DFT-r2SCAN predicts that the (11-20) surface of rhombohedral BaTiO3 in R3m (ending in half a plane of O over BaTiO) has a perpendicular relaxation of the outermost oxygen atoms away from the slab's central plane of -0.24 angstrom.